DFT results

- isolated Ni atom on a suspended pristine 1H-MoS₂ monolayer, at its landing site: r2SCAN+rVV10 Bader charge of Ni 0.42 e, Hirshfeld moment of Ni 0.00 μB, net spin moment 0 μB, shortest Ni-S distance 2.10 Å, shortest Ni-Mo distance 2.52 Å
- polar orthorhombic (Pca21) HfO2 with In on 12.5% of the cation sites and Ta on 12.5% of the cation sites, stress-free, one quasi-random Hf24In4Ta4O64 cell: HSE06 on r2SCAN+rVV10 geometries (remark: not checked against measurements) calculated band gap (counting any defect levels) 5.3 eV
- polar orthorhombic ZrO₂ (space group Pca2₁), 0% biaxial strain in the (101) plane of the film: r2SCAN (remark: not checked against measurements) lattice constant a 5.286 Å, lattice constant b 5.072 Å, lattice constant c 5.097 Å
- transition state for N diffusion into Al/Ir-terminated IrAl(110), N coverage 2.0 atoms/nm², between the most stable subsurface sites at depths of up to 2.15 Å and 2.15–4.3 Å: rev-vdW-DF2 vibrational frequency of N in the fixed host (lower of two modes across the path) 419 cm⁻¹, vibrational frequency of N in the fixed host (higher of two modes across the path) 779 cm⁻¹
- N vacancy near the SiO₂/polar-GaN interfaces, 1.3 Å into the GaN from interface 1, the Ga face, (0001), of GaN against SiO2, total charge +2, reaction: H in the N vacancy → the vacancy + H on a nearby anion: r2SCAN (remark: one path at one site in one model; only H's modes are counted; not checked against measurements) zero-point correction to the forward barrier (with hydrogen) -0.041 eV, zero-point correction to the forward barrier (with deuterium) -0.029 eV, zero-point correction to the reverse barrier (with hydrogen) -0.187 eV, zero-point correction to the reverse barrier (with deuterium) -0.132 eV, zero-point correction to the reaction energy (with hydrogen) 0.146 eV, zero-point correction to the reaction energy (with deuterium) 0.104 eV
- thermal-mode ALD Ir on Ir(111) (precursor: IrCl₃, co-reactant: CH₃CH₂OH), doses: 10 Pa for 2 s then 100 Pa for 10 s, with 5 s purges: a mean-field microkinetic model on rev-vdW-DF2 (worse than guessing on published processes) (remark: this model missed its lab check; no growth of Ir; that may be false, as this functional puts deposition too far uphill; growth may be false, as a reactant would probably just condense) net Ir growth per cycle (100 °C) 0.00 atoms/nm²
- zinc-blende GaAs [F-43m], N on As's site next to a vacancy of As, charge 0, spin 1/2, about C1 symmetry, nucleus: Ga with 4 As at 2.45 to 2.46 Å, 4.09 Å from the atom with the most spin: DD-PBE0 on HSE06 geometries (remark: this charge is never the stable one) net spin on the atom (in its Voronoi cell) 0.022 electrons
- amorphous InGaZnO₄ with 6.9 OH groups/nm², surface Ga atom (bonded to 3 O, and to N of the adsorbate; 1.2 Å below the adsorbate-free surface's top heavy atom) beside the adsorbed product of the step O-Zr(NEtMe)3* + H2O → O-Zr(NEtMe)2(OH)* + HNEtMe (earlier: Zr(NEtMe)4 binds at O-H and loses NEtMe as HNEtMe), at a coverage of 0.86/nm²: HSE06 ΔSCF on r2SCAN+rVV10 geometries (remark: its lab check passed, but had no case like this; one small patch, and a learned potential made the glass; the surface is metastable, as it has a lower form; its calibration, in a metal, may not carry over; the product may have lower forms) core-level Ga 2p3/2 binding energy (from the vacuum level of the adsorbate-free surface, calibrated to one measured line) 1122.19 eV
- Ta3N5 [Cmcm], Cr on Ta's site, on the 8f site with 6 N neighbours at a mean 2.09 Å: HSE06 distance from the Cr atom to its nearest neighbour, N (charge -2) 2.03 Å, displacement of the Cr atom from the lattice site (charge -2) 0.08 Å
- Cl⁻ + Mo(CO)₃⁺ ion-pair channel of gas-phase MoCl(CO)₃ under electron impact: CCSD(T)//ωB97X-D3(BJ) (remark: not checked against measurements) thermochemical threshold energy at 0 K 8.15 eV
- substitutional Ti on the Mo site in freestanding 2H-MoSe₂ monolayer: rev-vdW-DF2 most stable charge with Fermi level in mid gap -1 e
- periclase (MgO), scandium at the magnesium position, N_defect = 1e20 cm^-3, charge state +1, free-carrier scattering omitted: PBEsol (partly with r2SCAN force constants) + T-matrix and Boltzmann transport (remark: the same calculation in r2SCAN missed its lab check on dopants that give free carriers; the defect's scattering is probably a little low) mean phonon-defect scattering rate (2 THz) 0.074 ns⁻¹, mean phonon-defect scattering rate (3 THz) 0.28 ns⁻¹, mean phonon-defect scattering rate (4 THz) 0.93 ns⁻¹, mean phonon-defect scattering rate (6 THz) 20 ns⁻¹, mean phonon-defect scattering rate (8 THz) 60 ns⁻¹, mean phonon-defect scattering rate (12 THz) 120 ns⁻¹